At the DFT-r2SCAN level, La migration by the vacancy mechanism in Mo3Si (space group Pm-3n) (on Mo's site, paired with a vacancy of Mo) (remark: not checked against measurements; activation energies built on it missed their lab check) shows a migration barrier E_m (∥ [010]) of 4.98 eV, an upper bound on the 3D migration barrier of 5.41 eV and a highest transition-state energy among the impurity hops, referenced to the ground-state impurity–vacancy complex of 4.98 eV.
According to RPBE, diffusion of the pair of substitutional S and a vacancy on Al sites along the coincidence interface of Al3Sc(111) with Si-terminated 3C-SiC(111) (matched at 4:13 surface cells, rotated by 13.9°, SiC strained by 4.1% and 4.1%) (remark: the same calculation in r2SCAN missed its lab check; an idealized interface; a lower path may exist) has a [10-1] migration barrier of 1.73 eV, a [-12-1] migration barrier of 1.73 eV, a minimum migration barrier over directions, relative to the bulk value of 0.50 eV and a migration barrier in the easiest direction minus the bulk's, plus the segregation energy of -1.34 eV.
At the DFT-HSE06 level, gold diffusing interstitially in rutile germanium oxide (space group P42/mnm, No. 136) (path: the lowest for long-range travel along one line, charge +3) (remark: not checked against measurements) shows a migration barrier E_m of 0.94 eV, a volume of migration, defined as +∂E_m/∂p of 3.5 Å³, a ∂E_m/∂ε_biax in the (001) plane, tensile strain positive of -379 meV/% and a change in migration barrier per unit tensile strain, uniaxial stress along [100] of -104 meV/%.
At the DFT-r2SCAN level, magnesium diffusing interstitially in dimolybdenum nitride (space group I41/amd, No. 141) (remark: not checked against measurements; the host's order may not be its lowest; the perfect host can distort, which makes this less sure; the ideal crystal is unstable in this method; a lower path may be missing) shows a 3D migration barrier of 0.64 eV and a solution energy at the highest saddle point, relative to bulk Mg of 6.40 eV.